Calculated properties

Crystal & System & Functional & Remark & ¹⁷O QCC (C_Q) [MHz] & EFG asymmetry parameter η \\
\hline
InGaZnO4 in the amorphous phase & O atom (bonded to 1 In and 2 Ga; 3.01 Å from the defect) at an O vacancy (charge +2; the missing O was bonded to 3 In and 1 Ga; nearest metals In at 2.2 Å, Ga at 2.2 Å, In at 2.4 Å, In at 2.9 Å and Zn at 3.5 Å) & DFT-r2SCAN & such values missed their lab check; a learned potential made the glass & 5.20 & 0.54 \\